{"compound": "HfZr3SiO10", "space_group": "R3m", "method": "r2SCAN", "volume [Å³/atom]": 10}